Calculated properties

Ta3W (space group Cmmm)
functional: DFT-r2SCAN
remark: metallic, and in good metals electrons carry most of the heat
electronic heat conductivity λe at 300 K by the Wiedemann–Franz–Lorenz law: 53 W/(m K)
B/G: 3.40
P-wave velocity VP: 4.25 km s⁻¹
speed of sound (transverse waves): 1.95 km s⁻¹
average speed of sound: 2.20 km s⁻¹
T_Debye: 253 K
minimum lattice thermal conductivity: 0.68 W/(m K)

CaScPt2Ga2 (space group P-3m1)
functional: DFT-r2SCAN
remark: metallic, and in good metals electrons carry most of the heat
electronic heat conductivity λe at 300 K by the Wiedemann–Franz–Lorenz law: 31 W/(m K)
B/G: 2.61
P-wave velocity VP: 3.89 km s⁻¹
speed of sound (transverse waves): 1.96 km s⁻¹
average speed of sound: 2.20 km s⁻¹
T_Debye: 244 K
minimum lattice thermal conductivity: 0.60 W/(m K)

SrScPt2Ga4 (space group Amm2)
functional: DFT-r2SCAN
remark: metallic, and in good metals electrons carry most of the heat
electronic heat conductivity λe at 300 K by the Wiedemann–Franz–Lorenz law: 17 W/(m K)
B/G: 2.35
P-wave velocity VP: 3.99 km s⁻¹
speed of sound (transverse waves): 2.08 km s⁻¹
average speed of sound: 2.33 km s⁻¹
T_Debye: 261 K
minimum lattice thermal conductivity: 0.64 W/(m K)

MnCu7 (space group Fm-3m)
functional: DFT-r2SCAN
remark: metallic, and in good metals electrons carry most of the heat
κe at 300 K (Wiedemann–Franz, PBEsol): 86 W/(m K)
B/G: 2.62
P-wave velocity VP: 5.07 km s⁻¹
speed of sound (transverse waves): 2.55 km s⁻¹
average speed of sound: 2.86 km s⁻¹
T_Debye: 373 K
minimum lattice thermal conductivity: 1.1 W/(m K)

LaCoAl5 (space group P4/mmm)
functional: DFT-r2SCAN
remark: metallic, and in good metals electrons carry most of the heat
electronic heat conductivity λe at 300 K by the Wiedemann–Franz–Lorenz law: 54 W/(m K)
B/G: 1.30
P-wave velocity VP: 6.48 km s⁻¹
speed of sound (transverse waves): 3.99 km s⁻¹
average speed of sound: 4.41 km s⁻¹
T_Debye: 496 K
minimum lattice thermal conductivity: 1.2 W/(m K)

MgPtSn (space group F-43m)
functional: DFT-r2SCAN
remark: metallic, and in good metals electrons carry most of the heat
electronic heat conductivity λe at 300 K by the Wiedemann–Franz–Lorenz law: 100 W/(m K)
B/G: 2.83
P-wave velocity VP: 4.10 km s⁻¹
speed of sound (transverse waves): 2.01 km s⁻¹
average speed of sound: 2.26 km s⁻¹
T_Debye: 245 K
minimum lattice thermal conductivity: 0.60 W/(m K)

Ti2VMo2 (space group R-3m)
functional: DFT-r2SCAN
remark: metallic, and in good metals electrons carry most of the heat
electronic heat conductivity λe at 300 K by the Wiedemann–Franz–Lorenz law: 13 W/(m K)
B/G: 3.48
P-wave velocity VP: 5.68 km s⁻¹
speed of sound (transverse waves): 2.59 km s⁻¹
average speed of sound: 2.92 km s⁻¹
T_Debye: 349 K
minimum lattice thermal conductivity: 0.98 W/(m K)

LaMg6Zn6 (space group Immm)
functional: DFT-r2SCAN
remark: metallic, and in good metals electrons carry most of the heat
electronic heat conductivity λe at 300 K by the Wiedemann–Franz–Lorenz law: 59 W/(m K)
B/G: 1.36
P-wave velocity VP: 5.05 km s⁻¹
speed of sound (transverse waves): 3.08 km s⁻¹
average speed of sound: 3.40 km s⁻¹
T_Debye: 381 K
minimum lattice thermal conductivity: 0.88 W/(m K)

HfNbC (space group Pmn21)
functional: DFT-r2SCAN
remark: metallic, and in good metals electrons carry most of the heat
κe at 300 K (Wiedemann–Franz, PBEsol): 26 W/(m K)
B/G: 1.91
P-wave velocity VP: 5.84 km s⁻¹
speed of sound (transverse waves): 3.24 km s⁻¹
average speed of sound: 3.61 km s⁻¹
T_Debye: 434 K
minimum lattice thermal conductivity: 1.1 W/(m K)

TiPt5Ga (space group P4/mmm)
functional: DFT-r2SCAN
remark: metallic, and in good metals electrons carry most of the heat
electronic heat conductivity λe at 300 K by the Wiedemann–Franz–Lorenz law: 56 W/(m K)
B/G: 2.22
P-wave velocity VP: 4.58 km s⁻¹
speed of sound (transverse waves): 2.43 km s⁻¹
average speed of sound: 2.72 km s⁻¹
T_Debye: 323 K
minimum lattice thermal conductivity: 0.84 W/(m K)

Ba2SrIn (space group P4/mmm)
functional: DFT-r2SCAN
remark: metallic, and in good metals electrons carry most of the heat
κe at 300 K (Wiedemann–Franz, PBEsol): 11 W/(m K)
B/G: 1.58
P-wave velocity VP: 2.59 km s⁻¹
speed of sound (transverse waves): 1.51 km s⁻¹
average speed of sound: 1.68 km s⁻¹
T_Debye: 135 K
minimum lattice thermal conductivity: 0.23 W/(m K)

Y3Pd4 (space group R-3)
functional: DFT-r2SCAN
remark: metallic, and in good metals electrons carry most of the heat
electronic heat conductivity λe at 300 K by the Wiedemann–Franz–Lorenz law: 22 W/(m K)
B/G: 3.83
P-wave velocity VP: 4.10 km s⁻¹
speed of sound (transverse waves): 1.81 km s⁻¹
average speed of sound: 2.04 km s⁻¹
T_Debye: 221 K
minimum lattice thermal conductivity: 0.57 W/(m K)

ScPt2Zn3 (space group P6/mmm)
functional: DFT-r2SCAN
remark: metallic, and in good metals electrons carry most of the heat
κe at 300 K (Wiedemann–Franz, PBEsol): 50 W/(m K)
B/G: 2.74
P-wave velocity VP: 4.48 km s⁻¹
speed of sound (transverse waves): 2.22 km s⁻¹
average speed of sound: 2.49 km s⁻¹
T_Debye: 294 K
minimum lattice thermal conductivity: 0.78 W/(m K)

Nb4Ni2N (space group Fd-3m)
functional: DFT-r2SCAN
remark: metallic, and in good metals electrons carry most of the heat
electronic heat conductivity λe at 300 K by the Wiedemann–Franz–Lorenz law: 7.7 W/(m K)
B/G: 2.07
P-wave velocity VP: 6.67 km s⁻¹
speed of sound (transverse waves): 3.61 km s⁻¹
average speed of sound: 4.03 km s⁻¹
T_Debye: 499 K
minimum lattice thermal conductivity: 1.3 W/(m K)

TaPdAl (space group I4mm)
functional: DFT-r2SCAN
remark: metallic, and in good metals electrons carry most of the heat
electronic heat conductivity λe at 300 K by the Wiedemann–Franz–Lorenz law: 49 W/(m K)
B/G: 2.16
P-wave velocity VP: 5.22 km s⁻¹
speed of sound (transverse waves): 2.79 km s⁻¹
average speed of sound: 3.12 km s⁻¹
T_Debye: 373 K
minimum lattice thermal conductivity: 0.97 W/(m K)

Ca4PtZn3 (space group Pmm2)
functional: DFT-r2SCAN
remark: metallic, and in good metals electrons carry most of the heat
electronic heat conductivity λe at 300 K by the Wiedemann–Franz–Lorenz law: 25 W/(m K)
B/G: 2.13
P-wave velocity VP: 3.79 km s⁻¹
speed of sound (transverse waves): 2.04 km s⁻¹
average speed of sound: 2.28 km s⁻¹
T_Debye: 231 K
minimum lattice thermal conductivity: 0.51 W/(m K)